{"compound": "CoTi4Si", "space_group": "I422, no. 97", "method": "MACE-MPA-0 (machine-learned potential)", "lowest optical phonon at the zone centre (negative if imaginary) [cm⁻¹]": 80.55}
{"compound": "CuCsO", "space_group": "Cmcm, no. 63", "method": "DFT (r2SCAN)", "lowest optical phonon at the zone centre (negative if imaginary) [cm⁻¹]": 44.63, "mean lattice thermal conductivity at 300 K [W/(m K)]": 1.439, "mean lattice thermal conductivity at 300 K with a single isotope of each element [W/(m K)]": 1.453}
{"compound": "SrO2", "space_group": "C2/c, no. 15", "system": "under 2.5 GPa pressure", "method": "DFT-PBEsol", "lowest optical phonon at the zone centre (negative if imaginary) [cm⁻¹]": 110.5, "mean lattice thermal conductivity at 300 K [W/(m K)]": 4.185, "mean lattice thermal conductivity at 300 K with a single isotope of each element [W/(m K)]": 4.192}
{"compound": "ordered InP0.6As0.4", "space_group": "Cm, no. 8", "system": "under 2 GPa pressure", "method": "DFT (r2SCAN)", "lowest optical phonon at the zone centre (negative if imaginary) [cm⁻¹]": 49.79}
{"compound": "ordered Mg0.5Hg0.5F2", "space_group": "P4/mmm, no. 123", "method": "BLYP", "lowest optical phonon at the zone centre (negative if imaginary) [cm⁻¹]": 52.07}
{"compound": "In2Ca2S5", "space_group": "P-3m1, no. 164", "system": "ε_biax = -1.6% in the (0001) plane", "method": "PET-MAD-S 1.6+D3(BJ) (machine-learned potential)", "lowest optical phonon at the zone centre (negative if imaginary) [cm⁻¹]": 24.49}
{"compound": "CaSr2O3", "space_group": "P-3m1, no. 164", "system": "ε_biax = -1% in the (0001) plane", "method": "DFT-PBEsol", "lowest optical phonon at the zone centre (negative if imaginary) [cm⁻¹]": 100.7, "mean lattice thermal conductivity at 300 K [W/(m K)]": 8.178, "lattice thermal conductivity across the c axis at 300 K [W/(m K)]": 8.301, "lattice thermal conductivity along the c axis at 300 K [W/(m K)]": 7.930, "mean lattice thermal conductivity at 300 K with a single isotope of each element [W/(m K)]": 8.209}
{"compound": "CaZnGe2", "space_group": "R-3m", "method": "PET-OMAD-S (machine-learned potential)", "lowest optical phonon at the zone centre (negative if imaginary) [cm⁻¹]": 61.00}
{"compound": "TiCu2Sr2Se5", "space_group": "C2/m, no. 12", "method": "DFT-PBEsol", "lowest optical phonon at the zone centre (negative if imaginary) [cm⁻¹]": -71.82}
{"compound": "GaYSi2", "space_group": "P4/mmm, no. 123", "method": "DFT-PBEsol", "lowest optical phonon at the zone centre (negative if imaginary) [cm⁻¹]": -88.50}
{"compound": "Mn2SrAs2", "space_group": "P-3m1, no. 164", "method": "DFT-PBEsol", "remark": "not the ground state", "lowest optical phonon at the zone centre (negative if imaginary) [cm⁻¹]": 95.93}
{"compound": "Mg4KAs3", "space_group": "R-3m, no. 166", "method": "DFT (r2SCAN)", "lowest optical phonon at the zone centre (negative if imaginary) [cm⁻¹]": 68.95}